Q: What does OFR2 give for Sn3Ge7Si2 in P3m1, trigonal (remark: doubtful)?
A: The near-Fermi-level density of states (DOS, window half-width ≈ 0.4 eV) is 0.173 states/eV per atom.

Q: What does PBEsol+DMFT give for RuNi6Zn in P4/mmm, tetragonal?
A: The largest local d moment surviving at long times in the paramagnet is 0.394 Bohr magnetons, the max. d-shell μ_inst is 1.559 Bohr magnetons and the ratio of the quasiparticle effective mass to the band mass is 1.654.

Task: estimate the r2SCAN meta-GGA result for a Bi_{Sb} center in Ni2Sn2Sb in P-1, triclinic (substitution level 1/6).
Answer: near-Fermi-level density of states (DOS, window half-width ≈ 0.4 eV) 0.436 states/eV per atom

Task: estimate the DFT (PBEsol) result for a V_{Zr}⁰ center (next to 3 Si and 4 Zn) in Zr2ZnSi in Amm2, orthorhombic (28-atom supercell).
Answer: near-Fermi-level density of states (DOS, window half-width ≈ 0.4 eV) 0.716 states/eV per atom

Task: estimate the PBEsol+DMFT result for a Ru_{Nb} center in fergusonite LuNbO4 in C2/c, monoclinic (25% Ru substitution).
Answer: largest local d moment surviving at long times in the paramagnet 0.866 Bohr magnetons and max. d-shell μ_inst 1.611 Bohr magnetons

Q: What does PET-OMat-S (machine-learned potential) give for the HfCoSi2(100) surface in Cmcm, orthorhombic (thickness t = 9.3 Å)?
A: The surface energy σ is 1.74 J m-2.

Task: estimate the HSE06 hybrid DFT result for the (010) surface of Cu2InSe2S in Cc (17.6 Å film) (remark: doubtful: it includes the strain energy of another functional's geometry).
Answer: surface energy σ 0.44 J m-2

Q: What does BLYP give for the Ag4Sn2Se5(10-11) surface in R-3m, rhombohedral (thickness t = 7.2 Å)?
A: The work function is 4.86 eV.

Task: estimate the HSE06 hybrid DFT result for the Mn2ZnC(10-10) surface in P63/mmc, hexagonal (thickness t = 7.3 Å).
Answer: near-Fermi-level density of states (DOS, window half-width ≈ 0.2 eV) 0.280 states/eV per atom and largest local magnetic moment (spin contribution) 3.657 Bohr magnetons

Task: estimate the DFT (PBEsol) result for Au5Sn in C2/m, monoclinic (remark: doubtful: two programs disagree under PBEsol).
Answer: k (589 nm) 4.194 and refractive index at 193 nm 1.572

Task: estimate the BLYP result for an Ir_{Pt} center (next to 8 Pt and 4 Zn) in Pt5Pd2Zn in I4/mmm, tetragonal (substitution level 1/25) (remark: doubtful: it includes the strain energy of another functional's geometry).
Answer: substitution energy 0.35 eV

Q: What does HSE06 hybrid DFT give for a (010) film of Ag2Cu2TeO6 (about 9 Å thick (on the ordered crystal's own axes), with Cr for the outermost Cu) (remark: doubtful)?
A: The CBM depth below vacuum is 3.77 eV.